Computed values

1. F_O in amorphous In-Ga-Zn-O (In:Ga:Zn = 1:2:1), at an O site originally bonded to Zn at 1.93 Å, Zn at 1.94 Å, Zn at 2.01 Å, Ga at 2.02 Å: HISS (remark: a learned potential made the glass; not checked against measurements; one site in one model) energy of reaction of ½F2 with the oxygen vacancy of charge 0 to give a filled site of charge +1 (Fermi level at the bottom of the conduction band, negative if energetically favourable) -4.88 eV, energy of reaction of ½F2 with the oxygen vacancy of charge +2 to give a filled site of charge +1 (Fermi level at the bottom of the conduction band, negative if energetically favourable) -5.16 eV
2. Si-doped polar orthorhombic Hf0.5Zr0.5O2 (Pca2₁) with Si on 6.25% of cation sites, stress-free, one quasi-random Hf15Zr15Si2O64 cell: DFT-HSE06 (remark: not checked against measurements; the polar phase is strongly distorted; the cell is held, and may deform if free) mean optical dielectric constant 4.43